DFT results

hydroxylated hexagonal La2O3(0001), with 10.0 OH per nm², reaction O-La(iPrCp)2* + H2O → O-La(iPrCp)(OH)* + iPrCpH (co-reactant's ligand exchange; following O-H* + La(iPrCp)3 → O-La(iPrCp)2* + iPrCpH; the grafted La is bonded to one O and two OH of the surface), 1.20 nm² cell
functional: ωB97M-V//r²SCAN+rVV10
remark: r2SCAN+rVV10 missed its lab check on barriers; the barrier may be largely the molecule's release from another site
activation energy with respect to the adsorbed reactant: 0.97 eV
transition-state energy relative to the separated reactants: 0.22 eV
E_a,rev (from adsorbed products): 0.34 eV

α-cristobalite SiO2(101) with a surface OCH3 density of 4.9 nm⁻², surface O atom (bonded to H and Si; donating an H bond to Br; 1.3 Å below the adsorbate-free surface's top heavy atom) beside reacted HBr (split into CH3Br (with CH3 from the slab, with no bond to the surface) and H (on O)), adsorbed at an areal density of 0.61/nm²
functional: r²SCAN on r²SCAN+rVV10 geometries
remark: other products may be lower
Q_Bader of O (ground state): -1.47 e
q_Bader(O) with the core hole (hole charge included): -0.85 e

SiC (carborundum) [F-43m], O_C at the perfect screw dislocation, Burgers vector 1/2⟨110⟩, line along ⟨110⟩, core structure: glide set, reconstructed with a double period, one defect per 12.3 Å of line
functional: HSE06 on r²SCAN geometries
remark: the same calculation in r2SCAN missed its lab check in Si
defect–dislocation binding energy at E_F = E_V + 0.49 eV, positive for attraction: 1.87 eV
defect–dislocation binding energy at E_F = E_V + 2.23 eV, positive for attraction: 3.23 eV

amorphous Al2O3 on amorphous In3GaZn2O8, O atom (bonded to 1 Ga at 1.83 Å, 1 Zn at 1.84 Å and 1 In at 2.16 Å; 3.7 Å from the defect's centre; 1.8 Å into the amorphous In3GaZn2O8 from the interface) at an In vacancy with added H (charge 0; 1.7 Å into the amorphous In3GaZn2O8 from the interface) in a stack
functional: HSE06
remark: one small model of the interface
IAO partial charge on O in the ground state: -0.99 e

bare rhodium (111) substrate, band of the antisymmetric C-H stretch of CH3 bonded to two Rh (one mode per cell) at the reacting site before the step Me* + H* → CH4 (earlier: CH4 dissociates at a bond to H), supercell cross-section 1.0 nm²
functional: rev-vdW-DF2
remark: not checked against measurements
IR intensity per cell with the field normal to the surface: 0.0 km/mol

amorphous In-Ga oxide (In:Ga = 2:1), 15 O atoms (those within 4 Å of the defect) at an O vacancy holding one H (charge -1; as H on metal; the missing O was bonded to 2 In and 1 Ga; nearest metals Ga at 1.9 Å, In at 2.1 Å, In at 2.3 Å, In at 3.2 Å and Ga at 3.3 Å)
functional: r²SCAN
remark: not checked against measurements; a learned potential made the glass; metals trap two of the electrons, and in HSE06 such forms are almost never as stable as charge +1; without the cell's charged background, about 0.2 eV higher per unit of positive charge
mean initial-state chemical shift in O 1s binding energy with respect to the same sites in the defect-free host: -0.02 eV

amorphous phase of In-Ga-Zn-O with 2:1:3 cation stoichiometry, O atom (bonded to 2 In and 1 Ga; 3.12 Å from the defect) at an O vacancy with one H 2.6 Å away (charge -1; as H on metal; the missing O was bonded to 3 In and 1 Zn; the metals nearest to the vacant site are In at 1.8 Å, Zn at 2.3 Å, In at 2.3 Å, In at 2.6 Å and Zn at 2.8 Å)
functional: r²SCAN
remark: such values missed their lab check; a learned potential made the glass; it may ionize in a larger cell; metals trap two of the electrons, and in HSE06 such forms are almost never as stable as charge +1
¹⁷O NMR quadrupolar coupling parameter C_Q: 4.88 MHz
η (EFG): 0.48

zinc-blende GaP [F-43m], Si on Ga's site next to Si on Ga's site, charge 0, Cs symmetry, local vibrational mode: the 2nd highest of 6
functional: r²SCAN
remark: the structure may be metastable in r2SCAN
fraction of the mode's kinetic energy on the defect Si atom that is closer to its nearest P: 0.50
greater of the fractional contributions to the mode kinetic energy from the 2 P neighbours 2.27 Å away from the Si of the defect: 0.19
lower of the kinetic energy distribution (KED) fractions for the 2 phosphorus atoms 2.27 Å from the defect's silicon: 0.19
E_kin(atom)/E_kin(mode) for the defect Si farther from its nearest P: 0.07
θ from ⟨110⟩ of the mode eigenvector on the defect's Si with the shorter nearest-neighbor P distance: 0 deg

N_O + H near the interface of amorphous Al2O3 on amorphous InGaZnO4, 2.5 Å into the a-InGaZnO4 from interface 1
functional: HISS
remark: one site in one model; includes a wider rearrangement of the stack; the passivant doesn't stay bonded at the defect; not checked against measurements
binding energy of H relative to a free H atom (positive if bound), charge state +5 before and after binding: 3.39 eV

O vacancy with 2 added H atoms near the amorphous ZrO2/amorphous SiO2 interface, 1.2 Å into the a-ZrO2 from interface 1
functional: HISS
remark: one site in one model; the passivant doesn't stay bonded at the defect; the defect moves or rebonds away from this site; a nearby site is lower; a lower state of another sort isn't counted; the same calculation in HSE06 missed its lab check
(+4/+2) charge transition level above the VBM of amorphous ZrO2: 3.55 eV

amorphous phase of In-Ga-Zn-O with 1:3:2 cation stoichiometry, Zn atom (bonded to 4 O; 3.81 Å from the defect) (the lower in shift of 2 such) at an O vacancy (charge 0; the missing O was bonded to 2 Ga and 1 Zn; nearest metals Ga at 1.5 Å, Ga at 1.6 Å, Zn at 1.9 Å, Ga at 3.5 Å and Zn at 3.5 Å)
functional: r²SCAN
remark: not checked against measurements; a learned potential made the glass; with the core hole its sign may differ
initial-state chemical shift of the Zn 1s binding energy from its mean in the defect-free film: 0.16 eV
initial-state Zn 1s core-level binding energy shift relative to the same atom in the defect-free structure: -0.03 eV

a bilayer of WSSe (S-W-Se from the bottom) on WSSe (Se-W-S from the bottom) in AbA BcB stacking, at -2% biaxial strain, sites lettered from the bottom, anions in capitals
functional: rev-vdW-DF2
remark: not checked against measurements; sensitive to the choice of valence shells
interlayer spacing d (between the facing atomic planes): 3.035 Å